DFT results

BEEF-vdW gives a nitrogen dopant on a phosphorus site (NP) (site 1 of 2) in rhombohedral Ga7P2As3Sb2 (space group R3m, #160) (dopant: N, 12.5%) a computed gap between filled and empty levels of 0.000 eV.
SevenNet-0 (machine-learned potential) predicts that orthorhombic Cu2SiO3 (space group Cmc21, #36) has an energy of formation of -1.49 eV per atom.
PET-MAD-S 1.6 (machine-learned potential) predicts that hexagonal BaMo3Te3 (space group P63/m, #176) has a volume of 26.6 Å³ per atom.
DFT-r2SCAN gives monoclinic Ag4SiSe4 (space group Cm, #8) a mean electron mass of 0.24 electron masses.
DFT-HSE06 predicts that an iridium dopant on a cobalt site (IrCo) in orthorhombic FeCoSi (space group Pnma, #62) (dopant: Ir, 25%) has a density of states within about 0.4 eV of the Fermi level of 0.243 states/eV per atom, a spin polarisation near the Fermi level of -8.07 %, a net spin moment of the cell of 15.35 μB and a largest spin moment on one atom of 3.227 μB.
r²SCAN+D3(BJ) gives the neutral chlorine self-interstitial (Cl_i) in vacancy-ordered double perovskite Rb2ZrCl6 (space group Fm-3m, #225) (supercell size: 36 atoms) a net spin moment of the cell of 1 μB and a largest spin moment on one atom of 0.390 μB.
MACE-MPA-0 (machine-learned potential) predicts that a neutral Ti vacancy in HfTiSb (space group P4/nmm) (24-atom cell, from the pure elements) has a defect formation energy of 1.26 eV.
DFT-r2SCAN predicts that the orthorhombic SnSeTe (010) surface (space group Pnma, #62) (8.1 Å thick film) has an ionization potential of 5.06 eV.